At the r2SCAN+rVV10 level, bis(cyclopentadienyl)dihydridomolybdenum adsorbed on a full inhibitor layer of butanethiol (bound by BuSH → C4H9* + S* + ½ H2; 2.7 per nm²) on clean tungsten (110) surface (supercell area of 1.48 nm²) (remark: not checked against measurements) shows a molecular adsorption energy (negative if bound) of -0.73 eV.